PBEsol gives hexagonal Nb6CuP2 (space group P-62m) (remark: without LO-TO splitting) a top optical phonon of 367 cm-1.

r²SCAN predicts that Ti6CoS2 (space group P-62m) (+1.8% shear strain between [0001] and [1-100]) has a mean distance to the nearest neighbour of 2.480 Å, a shortest distance from Co to its first shell of neighbours of 2.353 Å and a longest distance from Co to its first shell of neighbours of 2.390 Å.

r²SCAN predicts that cubic bismuth monotelluride (BiTe) (space group Fm-3m) (+1.5% biaxial strain in the (001) plane, other dimensions held) has a mean distance to the nearest neighbour of 3.234 Å, a shortest distance from Te to its first shell of neighbours of 3.234 Å and a longest distance from Te to its first shell of neighbours of 3.283 Å.

MACE-MPA-0 (machine-learned potential) gives monoclinic Co2Ni3 (space group C2/m) an energy of formation of -0.01 eV/atom.

PBEsol gives orthorhombic MgPt2Si2 (space group Cmcm) (on the lattice of MgNi2Si2) a density of states within about 0.4 eV of the Fermi level of 0.269 states/eV per atom.

r²SCAN predicts that trigonal Mg6SSeTe4 (space group P3m1) (+3.38% shear strain between [0001] and [11-20]) has a hole mass (harmonic mean over directions) of 0.611 m_e, an energy relative to the unstrained cell of 1.361 meV/atom and a shear stress of 0.424 GPa.

HSE06 gives rhombohedral ordered Cd0.2Zn0.8Se0.8Te0.2 (space group R3m) a calculated band gap of 0.69 eV.

N12 gives cubic AgAl7 (space group Fm-3m) a density of states within about 0.2 eV of the Fermi level of 0.280 states/eV per atom.